HSE06 gives SrMgB12 (P4/mmm) a calculated lowest direct bandgap of 0.75 eV and a calculated band gap with SOC of 0.76 eV.